{"formula": "triclinic Fe₃Al₂Si₃", "sg": "P1̄", "case": "substitutional W impurity at the Fe site (W_Fe) (8-fold site), 1 in 12", "xc": "MACE-MPA-0 (machine-learned potential)", "energy of substitution [eV]": 0.9}
{"formula": "monoclinic Sc₃Ru₂Co", "sg": "C2/m", "case": "substitutional Mo impurity at the Ru site (Mo_Ru), 1 in 8", "xc": "optPBE-vdW", "remark": "doubtful: it includes the strain energy of another functional's geometry", "energy of substitution [eV]": 2.1}
{"formula": "monoclinic Pd₆SnBi₂", "sg": "Cm", "case": "substitutional Al impurity at the Sn site (Al_Sn), 1 in 4", "xc": "r²SCAN+SOC", "remark": "doubtful: it includes the strain energy of another functional's geometry", "energy of substitution [eV]": -0.5}
{"formula": "CuInTe2", "sg": "I-42d", "case": "Si substituting for In, 1 in 8", "xc": "r²SCAN", "energy of substitution [eV]": 2.0}